r²SCAN predicts that Ge2La4N [I4/mmm] has a crystal density of 6.11 g/cm^3, an energy relative to competing phases of 67 meV atom⁻¹, an atomization energy per atom of 5.07 eV/atom and a DOS at the Fermi level of 0.51 per eV per atom. HSE06 predicts that EuZnIn12Se7S7 [P1] has a calculated band gap of 1.14 eV. r²SCAN predicts that the (100) surface of Lu2Ti3O7S2 [Cmc21] has an ionization potential (IP) of 7.02 eV. r²SCAN predicts that As2YZr [P6_3/mmc] has an elastic shear modulus of 64 GPa and a modulus of elasticity of 159 GPa.